compound & case & theory & remark & result \\
\hline
SiO$_2$(101) (α-cristobalite, OSiMe3: 2.4 nm⁻², OH: 2.4 nm⁻²) & Cl atom (bonded to Hf; accepting an H bond from O; one of 4 alike) of intact adsorbed HfCl4, surface concentration Γ = 0.61 nm⁻² & r2SCAN on r2SCAN+rVV10 geometries & one of several forms of this termination & Bader atomic charge q(Cl) in the electronic ground state -0.65 e; Bader charge on core-ionised Cl, counting the hole's positive charge 0.06 e; extra electrons in the adsorbate's Bader volumes with the core hole relative to the ground state (overestimate of charge transfer) 0.13; max–min spread in initial-state Cl 2p3/2 chemical shifts among like atoms 0.44 eV \\
clean Mo(110) & Cl atom (bonded to Si, and to Mo of the surface; one of 3 alike) of intact adsorbed SiHCl3, surface concentration Γ = 0.89 nm⁻² & r2SCAN on r2SCAN+rVV10 geometries & at best metastable, as a reacted form is lower & Bader atomic charge q(Cl) in the electronic ground state -0.77 e; Bader charge on core-ionised Cl, counting the hole's positive charge -0.19 e; extra electrons in the adsorbate's Bader volumes with the core hole relative to the ground state (overestimate of charge transfer) 0.60 \\
(0001)-oriented α-Al$_2$O$_3$ with its surface hydroxylated to 15.3 bridging OH per nm² & Cl atom (in Cl5Si2; bonded to Si; accepting an H bond from O; Cl-Si 2.19 Å; one of 3 alike) of the adsorbed product of the step O-H* + Si2Cl6 → O-Si(SiCl3)Cl2* + HCl (SiCl3 = trichlorosilyl), surface concentration Γ = 0.73 nm⁻² & r2SCAN on r2SCAN+rVV10 geometries & the product may have lower forms & Bader atomic charge q(Cl) in the electronic ground state -0.75 e; Bader charge on core-ionised Cl, counting the hole's positive charge -0.01 e; extra electrons in the adsorbate's Bader volumes with the core hole relative to the ground state (overestimate of charge transfer) 0.15; max–min spread in initial-state Cl 2p3/2 chemical shifts among like atoms 0.50 eV \\
(111)-oriented CoSi$_2$ with a bare surface ending in the atomic planes Si, Co, Si & Cl atom (in Cl2In; bonded to In) of reacted InCl3 (split into Cl2In (on Co and Si) and Cl (on Co and Si)), surface concentration Γ = 0.91 nm⁻² & r2SCAN on r2SCAN+rVV10 geometries & other products may be lower & Bader atomic charge q(Cl) in the electronic ground state -0.54 e \\